HSE06 predicts that C substituting for Si close to the interface between SiO₂ and 4H-SiC(11̄00) (site in the amorphous SiO₂ film, 5.8 Å off interface 1, CN = 4 (O)) (remark: one site in one model; one charge is only metastable; includes a wider rearrangement of the stack; not converged with the cell's size; its depth differs with its charge; this method missed its lab check; includes rebonding) has a vertical transition level for charge -1 to 0 above the VBM of 4H-SiC of 1.47 eV, an E_relax after vertical transition (-1 → 0) of 2.64 eV and a ΔQ between the relaxed geometries of charge states 0 and -1 of 15.8 amu^½ Å.